DFT (r2SCAN) gives Mn4BaKP4 [P4/mmm, #123] a ρ_calc of 4.10 g/cm3, a cohesion energy of 3.79 eV per atom and a total DOS at the Fermi energy of 0.285 per eV per atom. In experiments on AgCuSe (P4/nmm), the density is 7.91 g/cm³ (tetragonal). DFT (r2SCAN) predicts that copper silver selenide [P4/nmm, #129] has a ρ_calc of 7.89 g/cm3, a formation energy with respect to competing phases of 52 meV per atom, a cohesion energy of 3.20 eV per atom and a total DOS at the Fermi energy of 0.07 per eV per atom.